DFT results

At the DFT-PBEsol level, boundary diffusion of interstitial N along the [001]-axis Σ5 (310) symmetric tilt grain boundary in CsCl-type RhAl (remark: not checked against measurements) shows a diffusion barrier along [001] of 0.32 eV, a diffusion barrier along [1-30] of 2.13 eV, a minimum migration barrier over directions, relative to the bulk value of 0.20 eV and a migration barrier in the easiest direction minus the bulk's, plus the segregation energy of -2.41 eV.

According to hybrid DFT (HSE06), Ag migration by the interstitial mechanism in HfSiO4 [I41/amd] (path: the lowest for long-range travel along one line, charge 0) (remark: not checked against measurements) has an E_m of 0.08 eV.

According to DFT (r2SCAN), diffusion of the interstitial F along the Σ11 (113)[1-10] symmetric tilt grain boundary in fluorite CoSi2 (remark: not checked against measurements; some host atoms leave their sites in the lowest form) has a diffusion barrier along [33-2] of 3.30 eV.

At the DFT (r2SCAN) level, Ni migration by the vacancy mechanism in Al [Fm-3m] (on Al's site, paired with a vacancy of Al) (remark: not checked against measurements) shows a 3D migration barrier of 1.00 eV, an E_saddle,max (solute hops) − E_min (solute–vacancy pair) of 1.00 eV and a binding energy of the solute–vacancy pair (positive values mean binding) of -0.02 eV.